Within r2SCAN, A15 Cr3Si is found to have a d(log moment)/d(log volume) of 10.9 and a B of 142 GPa.
Within r2SCAN, Sn2TaNbS4 (P-6m2) is found to have an ε″ (interband, 0.5 eV) of 24, an ε″ (interband, 0.75 eV) of 8.5, an ε″ (interband, 1 eV) of 13, an ε″ (interband, 1.25 eV) of 9.2, an ε″ (interband, 1.5 eV) of 9.0 and an ε″ (interband, 2 eV) of 9.4.
Within r²SCAN+U+rVV10, TlMnInCl4 (P21/m) is found to have an unsigned on-site spin magnetic moment (Mn, w/ SOC) of 4.28 Bohr magnetons.
Within r2SCAN, TiW4 (C2/m) is found to have a d(log moment)/d(log volume) of 6.52 and a B of 268 GPa.
Within r2SCAN, TaMo6 (R-3) is found to have an ε″ (interband, 0.5 eV) of 42, an ε″ (interband, 0.75 eV) of 25, an ε″ (interband, 1 eV) of 31, an ε″ (interband, 1.25 eV) of 33, an ε″ (interband, 1.5 eV) of 35 and an ε″ (interband, 2 eV) of 28.
Within r2SCAN, Y6Pd5Sn (Cmmm) is found to have an ε″ (interband, 3 eV) of 6.5 and an ε″ (interband, 5 eV) of 10.
Within r²SCAN+U+rVV10, K2TlWBr8 (P-1) is found to have an atomic volume of 32.7 Å^3/atom.
Within r2SCAN, ordered Hf0.75Zr0.25Pd3 (P4/mmm) is found to have a formation enthalpy of -0.85 eV/atom.
Within r2SCAN, Ca3AuIn3Sn2 (P-62m) is found to have an absolute value of eQV_zz/h at the indium nucleus of 125 MHz, a highest In NQR frequency of 20.9 MHz, a V_zz(Sn) of -22.8 ×10²¹ V/m² and an asymmetry parameter η of the Sn EFG tensor of 0.00.
Within r²SCAN+rVV10 shifted to the HSE06 gap, Al2AmBr8 (P2/c) is found to have a real part of the refractive index at 589 nm with the electric field 5° off the a axis of 1.84, a refractive index at 589 nm nearly normal to the ab plane of 1.87 and a refractive index n along [010] at λ = 589 nm of 1.88.
Within r²SCAN+U, MgNiMnF6 (P-31c) is found to have a m_e* of 17.00 m_0.
BaSrNi4Si2 (P-6m2) was studied in r2SCAN, where its volume-normalized absorption cross section of a small nanosphere in water (400–700 nm) equals 26 μm²/μm³ and its volume-normalized absorption cross section of a small nanosphere in water (700–1350 nm) equals 6.6 μm²/μm³.
Within r²SCAN+U, Ca2TaMoO6 (P2_1/m) is found to have an elastic tensor component C44 of 84.8 GPa, an elastic tensor component C55 of 114 GPa, an elastic tensor component C66 of 69.7 GPa, an elastic tensor component C15 of 13.2 GPa, an elastic tensor component C25 of -3.9 GPa and an elastic tensor component C35 of -6.4 GPa.
La5YIn3 (P6_3/mcm) was studied in r2SCAN, where its d(log moment)/d(log volume) equals 5.64 and its B equals 39.5 GPa.
Mg3PtN (Pm-3m) was studied in r2SCAN, where its shear modulus equals 62.8 GPa, its elastic modulus (E) equals 158 GPa, its lateral contraction ratio ν equals 0.25, its density equals 6.48 g/cm3, its B equals 107 GPa and its universal anisotropic index equals 0.00.
Within r²SCAN+rVV10, Zn2P2Se6 (R-3) is found to have an electron effective mass in the ab plane of 0.15 m_0 and a m_e*[001] of 0.73 m_0.
Ti2Te3 (P-31c) was studied in r²SCAN+rVV10, where its total DOS at the Fermi energy calculated with SOC equals 0.47 per eV per atom.
Within r²SCAN+rVV10, CsRhTe2 (R-3m) is found to have a density of states effective mass for electrons of 0.93 m_0, a conduction band effective density of states N_c at room temperature of 2.3e+19 cm^-3, an energy difference between the first and second conduction bands of 0.95 eV, a hole effective mass of 1.0 m_0, a density-of-states mass m_d* for holes of 5.9 m_0 and a N_v at room temperature of 3.6e+20 cm^-3.
Ti4NbMn (C2/m) was studied in r2SCAN, where its density of states at the Fermi level equals 0.80 per eV per atom.
Within r2SCAN, olivine Fe2GeS4 is found to have a ⟨q_Bader⟩(Fe) of 1.15 e, a ⟨q_Bader⟩(Ge) of 1.38 e and a ⟨q_Bader⟩(S) of -0.92 e.
Y3Pd2 (R-3) was studied in r2SCAN, where its atomic volume equals 24.5 Å^3/atom.
Within r2SCAN, ordered Hf0.25Zr0.75Cu (Cm) is found to have a color coordinate L* of 79, a color coordinate a* of 1, a colour coordinate b* of 13 and a C*_ab of 13.
PuRh2Au (P4/mmm) was studied in r2SCAN, where its occupation n_5d per Au atom equals 9.5 and its E_F-referenced center of mass of the occupied Au 5d partial DOS equals -4.87 eV.
Within r2SCAN, Ca2Pt3 (Cmce) is found to have a ⟨q_Bader⟩(Ca) of 1.42 e and a ⟨q_Bader⟩(Pt) of -0.95 e.